* CdGa4O8Zn (space group F-43m, no. 216), +2% uniaxial deformation along [001]: DFT (PBEsol) V/N 11.0 A^3/atom
* Co2Fe5Pd3 (space group P4/mmm, no. 123): r2SCAN meta-GGA net magnetic moment μ 2.02 μB per atom